Simulation summary

According to LDA, substitutional Au on the Ni site (6-fold site) in AlNiZr (P-62m) (x_Au = 16.7%) has an electronic DOS in a window of about ±0.4 eV centered on the Fermi energy of 0.669 states/eV per atom.